1. ferroelectric orthorhombic HfO2, complex of a C dopant on an O site and H in an interstitial position, charge -1, at a 4-fold site of O, C1 symmetry, atom: the defect's C, with 1 H, 4 Hf and 3 O as neighbours: r²SCAN Einstein frequency along the stiffest axis (all other atoms fixed) 1035 cm^-1, Einstein-oscillator wavenumber ν̃_E for one atom vibrating along its second-stiffest axis in an otherwise rigid lattice 724 cm^-1, lowest vibrational wavenumber from the single-atom partial Hessian (all other atoms frozen) 592 cm^-1
2. diamond cubic Si, complex of a substitutional N dopant and O in an interstitial position, charge +1, Cs symmetry, atom: the defect's N, with 4 Si as neighbours: r²SCAN Einstein frequency along the stiffest axis (all other atoms fixed) 542 cm^-1, Einstein-oscillator wavenumber ν̃_E for one atom vibrating along its second-stiffest axis in an otherwise rigid lattice 422 cm^-1, lowest vibrational wavenumber from the single-atom partial Hessian (all other atoms frozen) 382 cm^-1
3. 4H-SiC (P6_3mc), complex of a N dopant on a C site and a C vacancy defect, 4H polytype, charge 0, Cs symmetry, atom: the defect's N, with 3 Si as neighbours: r²SCAN Einstein frequency along the stiffest axis (all other atoms fixed) 712 cm^-1, Einstein-oscillator wavenumber ν̃_E for one atom vibrating along its second-stiffest axis in an otherwise rigid lattice 701 cm^-1, lowest vibrational wavenumber from the single-atom partial Hessian (all other atoms frozen) 450 cm^-1
4. beta-Ga2O3, complex of H in an interstitial position and H in an interstitial position, charge 0, Cs symmetry, atom: one of the defect's two H, with 1 H as neighbours: r²SCAN (remark: the structure may be metastable in r2SCAN) Einstein frequency along the stiffest axis (all other atoms fixed) 3155 cm^-1, Einstein-oscillator wavenumber ν̃_E for one atom vibrating along its second-stiffest axis in an otherwise rigid lattice 903 cm^-1, lowest vibrational wavenumber from the single-atom partial Hessian (all other atoms frozen) 828 cm^-1
5. alpha-quartz SiO2, F in an interstitial position, charge 0, C1 symmetry, atom: the defect's F, with 1 Si as neighbours: PBEsol at r2SCAN's lattice Einstein frequency along the stiffest axis (all other atoms fixed) 564 cm^-1
6. β-Si3N4, complex of a C dopant on a Si site and an O dopant on a N site, charge 0, Cs symmetry, atom: the defect's O, with 2 Si as neighbours: r²SCAN Einstein frequency along the stiffest axis (all other atoms fixed) 889 cm^-1, Einstein-oscillator wavenumber ν̃_E for one atom vibrating along its second-stiffest axis in an otherwise rigid lattice 528 cm^-1, lowest vibrational wavenumber from the single-atom partial Hessian (all other atoms frozen) 360 cm^-1
7. cubic diamond (C), complex of interstitial C and H in an interstitial position, charge +1, Cs symmetry, atom: the defect's H, with 1 C as neighbours: r²SCAN Einstein frequency along the stiffest axis (all other atoms fixed) 3685 cm^-1, Einstein-oscillator wavenumber ν̃_E for one atom vibrating along its second-stiffest axis in an otherwise rigid lattice 1806 cm^-1, lowest vibrational wavenumber from the single-atom partial Hessian (all other atoms frozen) 1686 cm^-1
8. θ-Al2O3 (C2/m), Hf on Al's site next to Si on Al's site, charge 0, Cs symmetry, atom: the defect's Si, with 4 O as neighbours: r²SCAN Einstein frequency along the stiffest axis (all other atoms fixed) 526 cm^-1, Einstein-oscillator wavenumber ν̃_E for one atom vibrating along its second-stiffest axis in an otherwise rigid lattice 498 cm^-1, lowest vibrational wavenumber from the single-atom partial Hessian (all other atoms frozen) 493 cm^-1